Q: What does transition-state theory on r²SCAN-D4//PBE0-D3(BJ) give for the gas-phase reaction Zr(NMe2)4 + H2O → Zr(NMe2)3(OH) + HNMe2 (remark: not checked against measurements; the reactants first form a complex; the barrier from the reactants' complex may be much higher)?
A: The log10 of the rate per molecule in s⁻¹ under 100 Pa of the co-reactant (200 °C) is 5.6, the log10 of the rate per molecule in s⁻¹ under 100 Pa of the co-reactant (300 °C) is 5.0 and the log10 of the rate per molecule in s⁻¹ under 100 Pa of the co-reactant (400 °C) is 4.6.

Q: What does transition-state theory on PBE0-D3(BJ) give for the gas-phase reaction SiMe2(OMe)2 + HF → SiMeF(OMe)2 + CH4 (remark: not checked against measurements; the barrier from the reactants' complex may be much higher)?
A: The log10 of the rate per molecule in s⁻¹ under 100 Pa of the co-reactant (200 °C) is -11.6, the log10 of the rate per molecule in s⁻¹ under 100 Pa of the co-reactant (300 °C) is -9.2 and the log10 of the rate per molecule in s⁻¹ under 100 Pa of the co-reactant (400 °C) is -7.5.

Q: What does transition-state theory on ωB97M-V//PBE0-D3(BJ) give for the gas-phase reaction Ru(allyl)2(cod) + H2 → Ru(allyl)H(cod) + propene (cod: 1,5-cyclooctadiene) (remark: not checked against measurements; oxidative addition wasn't searched)?
A: The log10 of the rate per molecule in s⁻¹ under 100 Pa of the co-reactant (200 °C) is -7.4, the log10 of the rate per molecule in s⁻¹ under 100 Pa of the co-reactant (300 °C) is -5.3 and the log10 of the rate per molecule in s⁻¹ under 100 Pa of the co-reactant (400 °C) is -3.9.

Q: What does transition-state theory on ωB97M-V//PBE0-D3(BJ) give for the gas-phase reaction TaI5 + H2S → TaI4(SH) + HI (remark: not checked against measurements; the barrier from the reactants' complex may be much higher)?
A: The log10 of the rate per molecule in s⁻¹ under 100 Pa of the co-reactant (200 °C) is -0.9, the log10 of the rate per molecule in s⁻¹ under 100 Pa of the co-reactant (300 °C) is -0.3 and the log10 of the rate per molecule in s⁻¹ under 100 Pa of the co-reactant (400 °C) is 0.1.